monoclinic CdK2Br2Cl2 [C2/m] (-1.5% biaxial strain in the (001) plane) was studied in hybrid DFT (HSE06), where its wavenumber of the lowest-lying optical phonon at the Brillouin zone centre (negative if imaginary) equals 48.73 cm^-1.

Within hybrid DFT (HSE06), L12 Pt3Hf (-1.5% biaxial strain in the (001) plane) is found to have a wavenumber of the lowest-lying optical phonon at the Brillouin zone centre (negative if imaginary) of 111.9 cm^-1.

V2W3C2N3 [P-6m2] was studied in DFT-PBEsol, where its wavenumber of the lowest-lying optical phonon at the Brillouin zone centre (negative if imaginary) equals 88.65 cm^-1, its phonon-limited basal-plane resistivity at 300 K equals 43.73 μΩ·cm, its total EPC strength λ equals 0.375 and its electronic mean free path ℓ at 300 K equals 6.661 nm.

Within GFN1-xTB (tight binding), orthorhombic Al2GaAs3 [Immm] is found to have a wavenumber of the lowest-lying optical phonon at the Brillouin zone centre (negative if imaginary) of 90.00 cm^-1.

Within HISS+SOC, tetragonal NiV [P4/mmm] is found to have a wavenumber of the lowest-lying optical phonon at the Brillouin zone centre (negative if imaginary) of 199.8 cm^-1.

cubic Ag5Sr [F-43m] (at 0.5 GPa) was studied in HISS, where its wavenumber of the lowest-lying optical phonon at the Brillouin zone centre (negative if imaginary) equals 50.59 cm^-1.

tetragonal Co2MnMg [P4/mmm] (-0.75% biaxial strain in the (001) plane) was studied in DFT-PBEsol, where its wavenumber of the lowest-lying optical phonon at the Brillouin zone centre (negative if imaginary) equals 195.7 cm^-1.

monoclinic RbSiH2 [C2] was studied in DFT (r2SCAN), where its wavenumber of the lowest-lying optical phonon at the Brillouin zone centre (negative if imaginary) equals 56.66 cm^-1, its mean high-frequency relative permittivity equals 3.180 and its long-wavelength refractive index n_∞ averaged over polarisation directions equals 1.783.

Within hybrid DFT (HSE06), tetragonal AuCrSc2C [P4/mmm] (at 4 GPa) is found to have a wavenumber of the lowest-lying optical phonon at the Brillouin zone centre (negative if imaginary) of 83.50 cm^-1.

Within r²SCAN+D3(BJ), N2H8AtCl [F-43m] (at 1.5 GPa) is found to have a wavenumber of the lowest-lying optical phonon at the Brillouin zone centre (negative if imaginary) of 91.92 cm^-1, a mean high-frequency relative permittivity of 3.276, a long-wavelength refractive index n_∞ averaged over polarisation directions of 1.810 and a birefringence Δn (n_e − n_o) of 0.000.

Within HISS, orthorhombic Ti2HfN2 [Immm] (at 2.5 GPa) is found to have a wavenumber of the lowest-lying optical phonon at the Brillouin zone centre (negative if imaginary) of 158.4 cm^-1.

Within hybrid DFT (HSE06), orthorhombic CuV3 [Cmmm] is found to have a wavenumber of the lowest-lying optical phonon at the Brillouin zone centre (negative if imaginary) of 77.72 cm^-1.

Within MEAM (force field), wurtzite AlN [P63mc] (-0.5% uniaxial strain along [0001]) is found to have a wavenumber of the lowest-lying optical phonon at the Brillouin zone centre (negative if imaginary) of 199.4 cm^-1.

Within MACE-MPA-0 (machine-learned potential), rhombohedral LaK2RbBr6 [R3] is found to have a wavenumber of the lowest-lying optical phonon at the Brillouin zone centre (negative if imaginary) of 35.13 cm^-1.

Within DFT (r2SCAN), cubic PdCaTe [F-43m] is found to have a wavenumber of the lowest-lying optical phonon at the Brillouin zone centre (negative if imaginary) of 93.84 cm^-1.

rhombohedral Pb2Ge2STe3 [R3m] (+3.6% biaxial strain in the (0001) plane) was studied in DFT-PBEsol, where its wavenumber of the lowest-lying optical phonon at the Brillouin zone centre (negative if imaginary) equals -61.85 cm^-1.